First-principles data

We ran r²SCAN with HSE06's shift on amorphous Si62Mg17Y11Al10 oxynitride with 56% N (remark: a learned potential made the glass) and found that its computed Tauc gap is 4.89 eV and its refractive index at 633 nm is 1.878.